Computed values

DFT-r2SCAN run on gallium zinc oxide (amorphous, 1 Ga per 5 Zn), Ga atom (neighbours O at 1.83, 1.84, 1.89 and 1.90 Å; nearest metal Zn at 2.78 Å; 2.92 Å from the defect) at an O vacancy (charge +2; the missing O was bonded to 1 Ga and 2 Zn; nearest metals Zn at 1.8 Å, Zn at 1.8 Å, Ga at 2.9 Å, Zn at 3.1 Å and Zn at 3.5 Å) (remark: not checked against measurements; a learned potential made the glass; without the cell's charged background, about 0.2 eV higher per unit of positive charge; with the core hole its sign may differ) finished: initial-state gallium 1s core-electron binding energy minus its mean value in the film without defects = 0.61 eV, Ga 1s BE shift (initial state only, same atom, defective minus pristine) = 0.60 eV
DFT-r2SCAN run on amorphous In-Ga-Zn-O (In:Ga:Zn = 1:4:1), Ga atom (neighbours O at 1.84, 1.86 and 1.94 Å; H at 1.58 Å; nearest metal Ga at 3.09 Å; 1.58 Å from the defect) at an O vacancy holding one H (charge +1; as H on metal; the missing O was bonded to 2 Ga and 1 Zn; nearest metals Ga at 1.7 Å, Ga at 2.2 Å, Zn at 2.7 Å, Ga at 2.9 Å and Ga at 3.5 Å) (remark: not checked against measurements; a learned potential made the glass; without the cell's charged background, about 0.2 eV higher per unit of positive charge; with the core hole its sign may differ) finished: initial-state gallium 1s core-electron binding energy minus its mean value in the film without defects = 0.31 eV, Ga 1s BE shift (initial state only, same atom, defective minus pristine) = 0.46 eV
DFT-r2SCAN run on Ga2O3 (amorphous), Ga atom (bonded to 5 O; 3.16 Å from the defect) at interstitial H (charge -1; as H on metal; nearest metals Ga at 1.6 Å, Ga at 2.8 Å, Ga at 2.9 Å, Ga at 3.0 Å and Ga at 3.2 Å) (remark: not checked against measurements; a learned potential made the glass; usually not the lowest form at this charge; without the cell's charged background, about 0.2 eV higher per unit of positive charge; with the core hole its sign may differ) finished: initial-state gallium 1s core-electron binding energy minus its mean value in the film without defects = -0.53 eV, Ga 1s BE shift (initial state only, same atom, defective minus pristine) = -0.10 eV
DFT-r2SCAN run on amorphous In-Ga-Zn-O (In:Ga:Zn = 5:1:3), Ga atom (with a share of the trapped electrons; neighbours O at 1.87, 1.88 and 1.93 Å; nearest metal Zn at 2.46 Å; 1.42 Å from the defect) at an O vacancy (charge 0; the missing O was bonded to 1 In, 1 Ga and 1 Zn; nearest metals Ga at 1.4 Å, Zn at 1.6 Å, In at 2.1 Å, Zn at 3.3 Å and Zn at 3.4 Å) (remark: not checked against measurements; a learned potential made the glass; with the core hole its sign may differ) finished: initial-state gallium 1s core-electron binding energy minus its mean value in the film without defects = -0.05 eV, Ga 1s BE shift (initial state only, same atom, defective minus pristine) = 0.38 eV
DFT-r2SCAN run on indium gallium oxide (amorphous, 1 In per 5 Ga), Ga atom (bonded to 4 O; to 5 O without the defect; 2.95 Å from the defect) at an O vacancy with two H 4.2 and 7.2 Å away (charge +2; as one H on metal and a hydroxyl; the missing O was bonded to 3 Ga; the metals nearest to the vacant site are Ga at 1.9 Å, Ga at 2.2 Å, Ga at 2.3 Å, Ga at 3.0 Å and Ga at 3.0 Å) (remark: not checked against measurements; a learned potential made the glass; without the cell's charged background, about 0.2 eV higher per unit of positive charge; with the core hole its sign may differ) finished: initial-state gallium 1s core-electron binding energy minus its mean value in the film without defects = 0.50 eV, Ga 1s BE shift (initial state only, same atom, defective minus pristine) = 0.20 eV
DFT-r2SCAN run on amorphous In-Ga-Zn oxide (In:Ga:Zn = 1:3:2), Ga atom (bonded to 4 O; 3.28 Å from the defect) at an O vacancy (charge +2; the missing O was bonded to 2 Ga and 1 Zn; nearest metals Ga at 1.9 Å, Zn at 2.6 Å, Ga at 2.6 Å, Ga at 3.3 Å and Zn at 3.4 Å) (remark: not checked against measurements; a learned potential made the glass; without the cell's charged background, about 0.2 eV higher per unit of positive charge; with the core hole its sign may differ) finished: initial-state gallium 1s core-electron binding energy minus its mean value in the film without defects = 0.09 eV, Ga 1s BE shift (initial state only, same atom, defective minus pristine) = 0.09 eV
DFT-r2SCAN run on gallium zinc oxide (amorphous, 1 Ga per 2 Zn), Ga atom (bonded to 5 O; 2.47 Å from the defect) at interstitial H (charge +1; as a hydroxyl; nearest metals Ga at 2.5 Å, Zn at 2.6 Å, Zn at 2.7 Å, Ga at 2.8 Å and Zn at 3.0 Å) (remark: not checked against measurements; a learned potential made the glass; includes a lasting rearrangement of the glass; without the cell's charged background, about 0.2 eV higher per unit of positive charge; with the core hole its sign may differ) finished: initial-state gallium 1s core-electron binding energy minus its mean value in the film without defects = 0.35 eV, Ga 1s BE shift (initial state only, same atom, defective minus pristine) = 0.15 eV
DFT-r2SCAN run on indium gallium oxide (amorphous, 1 In per 2 Ga), Ga atom (bonded to 5 O; 2.33 Å from the defect) at an O vacancy with one H 4.3 Å away (charge +1; as H on metal; the missing O was bonded to 1 In and 2 Ga; the metals nearest to the vacant site are Ga at 1.9 Å, In at 2.0 Å, Ga at 2.3 Å, In at 2.9 Å and Ga at 3.5 Å) (remark: not checked against measurements; a learned potential made the glass; without the cell's charged background, about 0.2 eV higher per unit of positive charge; with the core hole its sign may differ) finished: initial-state gallium 1s core-electron binding energy minus its mean value in the film without defects = -0.01 eV, Ga 1s BE shift (initial state only, same atom, defective minus pristine) = -0.12 eV
DFT-r2SCAN run on indium gallium oxide (amorphous, 1 In per 1 Ga), Ga atom (bonded to 4 O; 3.38 Å from the defect) at an O vacancy holding two H (charge 0; as two H on metals; the missing O was bonded to 3 Ga; nearest metals Ga at 1.6 Å, Ga at 2.1 Å, Ga at 2.4 Å, In at 3.3 Å and Ga at 3.4 Å) (remark: not checked against measurements; a learned potential made the glass; includes a lasting rearrangement of the glass; with the core hole its sign may differ) finished: initial-state gallium 1s core-electron binding energy minus its mean value in the film without defects = 0.26 eV, Ga 1s BE shift (initial state only, same atom, defective minus pristine) = -0.05 eV
DFT-r2SCAN run on gallium zinc oxide (amorphous, 5 Ga per 1 Zn), Ga atom (bonded to 4 O; 3.59 Å from the defect) at an O vacancy holding one H (charge -1; as H on metal; the missing O was bonded to 3 Ga; nearest metals Ga at 1.8 Å, Ga at 1.8 Å, Ga at 1.9 Å, Zn at 3.6 Å and Ga at 3.6 Å) (remark: not checked against measurements; a learned potential made the glass; metals trap two of the electrons; without the cell's charged background, about 0.2 eV higher per unit of positive charge; with the core hole its sign may differ) finished: initial-state gallium 1s core-electron binding energy minus its mean value in the film without defects = -0.06 eV, Ga 1s BE shift (initial state only, same atom, defective minus pristine) = -0.10 eV
DFT-r2SCAN run on amorphous Ga-Zn oxide (Ga:Zn = 2:1), Ga atom (neighbours O at 1.86, 1.97, 2.04 and 2.09 Å; H at 1.60 Å; nearest metal Zn at 2.91 Å; 1.6 Å from the defect) at an O vacancy holding two H (charge 0; as two H on metals; the missing O was bonded to 2 Ga and 2 Zn; nearest metals Zn at 1.7 Å, Ga at 2.0 Å, Ga at 2.2 Å, Zn at 2.4 Å and Zn at 3.5 Å) (remark: not checked against measurements; a learned potential made the glass; with the core hole its sign may differ) finished: initial-state gallium 1s core-electron binding energy minus its mean value in the film without defects = 0.20 eV, Ga 1s BE shift (initial state only, same atom, defective minus pristine) = 0.07 eV
DFT-r2SCAN run on indium gallium oxide (amorphous, 2 In per 1 Ga), Ga atom (with a share of the trapped electrons; neighbours O at 1.85, 1.87 and 1.92 Å; nearest metal In at 2.68 Å; 1.71 Å from the defect) at an O vacancy (charge 0; the missing O was bonded to 2 In and 2 Ga; nearest metals In at 1.7 Å, Ga at 1.7 Å, In at 2.1 Å, Ga at 2.9 Å and Ga at 3.6 Å) (remark: not checked against measurements; a learned potential made the glass; includes a lasting rearrangement of the glass; with the core hole its sign may differ) finished: initial-state gallium 1s core-electron binding energy minus its mean value in the film without defects = 0.24 eV, Ga 1s BE shift (initial state only, same atom, defective minus pristine) = 0.28 eV